rhombohedral PtNi3S6 (R-3, #148), R-3 ordered phase, 12% dissimilar pairs by HSE03 (remark: doubtful: it includes the strain energy of another functional's geometry) => energy relative to the R3 order 10.16 meV/atom
rhombohedral ScIn3S6 (R32, #155), R32 ordered phase, 50% dissimilar pairs by revTPSS (remark: doubtful: it includes the strain energy of another functional's geometry) => energy relative to the R3 order 2.357 meV/atom
triclinic Rh4BiP3S4 (P1, #1), P1 ordered phase, 42% dissimilar pairs by MS0 (remark: doubtful: it includes the strain energy of another functional's geometry) => energy relative to the R3 order -10.20 meV/atom
triclinic As3SeS2Cl3 (P1, #1), P1 ordered phase, 33% dissimilar pairs by rVV10 => energy relative to the R3 order 76.18 meV/atom
rhombohedral FeSnPb2O6 (R-3, #148), R-3 ordered phase, 100% dissimilar pairs by r²SCAN (remark: doubtful: it includes the strain energy of another functional's geometry) => energy relative to the R3 order 0.038 meV/atom
rhombohedral Ca2NiPdO6 (R-3, #148), R-3 ordered phase, 0% dissimilar pairs by GGA-PBEsol => energy relative to the R3 order 5.580 meV/atom
rhombohedral HfTiSnS6 (R-3, #148), R-3 ordered phase, 0% dissimilar pairs by HSE06+D3 => energy relative to the R3 order 5.200 meV/atom
rhombohedral ZrTiSnS6 (R-3, #148), R-3 ordered phase, 0% dissimilar pairs by r2SCAN+D3(BJ) => energy relative to the R3 order -10.20 meV/atom